trigonal KAgAu2Se2 (P3_121) by HSE06 hybrid DFT => calculated VBM–CBM gap 2.5 eV
cubic LiTl3Cl6 (Fm-3m) by rev-vdW-DF2 => magnetic moment 0.0 μB per atom